Calculated properties

Mg4BiSbP2O12 [Amm2] by rSCAN (remark: doubtful: it includes the strain energy of another functional's geometry) => ΔH$_{mix}$ relative to Mg$_{2}$BiPO$_{6}$ (Cmcm) and Mg$_{2}$SbPO$_{6}$ (Cmcm) -2.097 meV atom⁻¹
Ba2CaF6 [Immm], (010) surface, 5.9 Å film by optB88-vdW => IP 8.1 eV
LiLa$_{2}$FeO$_{6}$ [R$\bar{3}$], Au on the Li site, 1-in-4 replacement by r2SCAN meta-GGA (remark: not the ground state) => total spin magnetic moment of the cell 14 μB, largest atomic spin magnetic moment 3.126 μB
Ba3SrNb2O9 [P-3m1], Pt substituting for Nb, 1 in 4 by r2SCAN meta-GGA => a-axis length 5.946 angstrom, unit-cell parameter c 7.572 angstrom, mean dopant–neighbour distance over the 3 closest atoms 1.934 angstrom, relative change in volume per atom -1.519 %